Simulation summary

Ru occupying the Ni sublattice at the Σ9 (221)[1-10] symmetric tilt boundary of CsCl-structured NiAl, solute coverage of 4.06 nm⁻² | r²SCAN (remark: a lower structure may exist; the solute's site lies off the boundary plane) | shortest Ru-Al contact 2.49 angstrom | shortest Ru-Ni contact 2.68 angstrom | net atomic charge of the Ru solute from Bader analysis -3.00 e | change in grain boundary normal expansion with respect to the clean boundary 0.03 angstrom